Computed values

an O vacancy with added S near the interface of amorphous Al2O3 on β-Ga2O3(-201), 1.1 Å into the amorphous Al2O3 from interface 1; HISS (remark: one site in one model; a lower structure may be missing; the passivant doesn't stay bonded at the defect; includes a wider rearrangement of the stack; its depth differs with its charge; not checked against measurements); binding energy (positive if bound) relative to a free S atom (Fermi level at the VBM of β-Ga2O3) 12.49 eV; binding energy (positive if bound) relative to a free S atom (Fermi level at mid-gap of β-Ga2O3) 2.23 eV